Zn$_3$InAlSe$_3$S$_3$ in #1; PBEsol+D3(BJ) (remark: doubtful: it includes the strain energy of another functional's geometry); mixing enthalpy with respect to R3 Zn$_3$InAlSe$_6$ and R3 Zn$_3$InAlS$_6$: 3.584 meV per atom